## ordered GaTe₀.₅Se₀.₅ in No. 187, -3% uniaxial strain along [1-100]
PBE+D3(BJ) results
hole mass (harmonic mean over directions): 0.126 m_e
energy relative to the unstrained cell: 5.717 meV/atom
uniaxial stress, positive in tension: -2.261 GPa